LiNbWO6 (R3) by r²SCAN -> piezoelectric d coefficient for hydrostatic loading 10.3 pC/N, lowest principal piezoelectric d coefficient (E ∥ polar axis) 0.4 pC/N, largest shear piezoelectric strain constant 201.1 pC/N, maximum thickness-shear mode (TSM) coupling k² 71.8 %
InPS<sub>4</sub> (I-4, tetragonal) by r2SCAN+rVV10 -> piezoelectric d coefficient for hydrostatic loading 0.0 pC/N, largest shear piezoelectric strain constant 21.4 pC/N, maximum thickness-shear mode (TSM) coupling k² 2.8 %
BaNbVO<sub>6</sub> (Pc, monoclinic) by r²SCAN -> piezoelectric d coefficient for hydrostatic loading 18.7 pC/N, largest shear piezoelectric strain constant 45.0 pC/N, maximum thickness-shear mode (TSM) coupling k² 19.3 %
Na<sub>2</sub>SiS<sub>3</sub> (Cmc2<sub>1</sub>, orthorhombic) by r²SCAN -> piezoelectric d coefficient for hydrostatic loading 1.8 pC/N, lowest principal piezoelectric d coefficient (E ∥ polar axis) -3.1 pC/N, largest shear piezoelectric strain constant 7.6 pC/N, maximum thickness-shear mode (TSM) coupling k² 2.0 %
Ba3WO5Cl2 (Imm2) by r2SCAN+rVV10 -> piezoelectric d coefficient for hydrostatic loading 23.8 pC/N, lowest principal piezoelectric d coefficient (E ∥ polar axis) -15.8 pC/N, largest shear piezoelectric strain constant 34.2 pC/N, maximum thickness-shear mode (TSM) coupling k² 10.3 %
BaLaGaO<sub>4</sub> (I4mm, tetragonal) by r²SCAN -> piezoelectric d coefficient for hydrostatic loading 0.4 pC/N, lowest principal piezoelectric d coefficient (E ∥ polar axis) -0.4 pC/N, largest shear piezoelectric strain constant 26.2 pC/N, maximum thickness-shear mode (TSM) coupling k² 11.4 %
α′-Ga<sub>2</sub>S<sub>3</sub> (Cc, monoclinic) by r²SCAN -> piezoelectric d coefficient for hydrostatic loading 3.6 pC/N, largest shear piezoelectric strain constant 6.9 pC/N, maximum thickness-shear mode (TSM) coupling k² 1.5 %
Ba(OH)F (Imm2, orthorhombic) by r2SCAN+rVV10 -> piezoelectric d coefficient for hydrostatic loading 1.4 pC/N, lowest principal piezoelectric d coefficient (E ∥ polar axis) -0.6 pC/N, largest shear piezoelectric strain constant 5.2 pC/N, maximum thickness-shear mode (TSM) coupling k² 0.8 %
BaNdO(BO<sub>3</sub>) (P-62m, hexagonal) by r²SCAN -> piezoelectric d coefficient for hydrostatic loading 0.0 pC/N, largest shear piezoelectric strain constant 15.8 pC/N, maximum thickness-shear mode (TSM) coupling k² 7.0 %
NaMg<sub>2</sub>Se<sub>2</sub>Cl (Cmc2<sub>1</sub>, orthorhombic) by r²SCAN -> piezoelectric d coefficient for hydrostatic loading 2.2 pC/N, lowest principal piezoelectric d coefficient (E ∥ polar axis) -8.8 pC/N, largest shear piezoelectric strain constant 24.6 pC/N, maximum thickness-shear mode (TSM) coupling k² 12.4 %
CsLi<sub>2</sub>Cl<sub>3</sub> (Imm2, orthorhombic) by r²SCAN -> piezoelectric d coefficient for hydrostatic loading 15.3 pC/N, lowest principal piezoelectric d coefficient (E ∥ polar axis) -24.0 pC/N, largest shear piezoelectric strain constant 52.4 pC/N, maximum thickness-shear mode (TSM) coupling k² 18.6 %
Na<sub>2</sub>Li<sub>4</sub>Br<sub>3</sub>Cl<sub>3</sub> (P1, triclinic) by r²SCAN -> piezoelectric d coefficient for hydrostatic loading 14.0 pC/N, largest shear piezoelectric strain constant 70.3 pC/N, maximum thickness-shear mode (TSM) coupling k² 33.0 %
Na4Al3Ti3O12Cl (P-43n) by r²SCAN -> piezoelectric d coefficient for hydrostatic loading 0.0 pC/N, largest shear piezoelectric strain constant 5.1 pC/N, maximum thickness-shear mode (TSM) coupling k² 1.4 %
ferroelectric NaNO<sub>2</sub> by r²SCAN -> piezoelectric d coefficient for hydrostatic loading 1.9 pC/N, lowest principal piezoelectric d coefficient (E ∥ polar axis) -0.8 pC/N, largest shear piezoelectric strain constant 21.9 pC/N, maximum thickness-shear mode (TSM) coupling k² 6.5 %
KSbP<sub>2</sub>S<sub>6</sub> (P2<sub>1</sub>, monoclinic) by r2SCAN+rVV10 -> piezoelectric d coefficient for hydrostatic loading 10.8 pC/N, lowest principal piezoelectric d coefficient (E ∥ polar axis) -21.7 pC/N, largest shear piezoelectric strain constant 44.4 pC/N, maximum thickness-shear mode (TSM) coupling k² 6.1 %
ordered Cs<sub>0.25</sub>Li<sub>0.75</sub>Cl (I-4m2, tetragonal) by r²SCAN -> piezoelectric d coefficient for hydrostatic loading 0.0 pC/N, largest shear piezoelectric strain constant 11.6 pC/N, maximum thickness-shear mode (TSM) coupling k² 3.2 %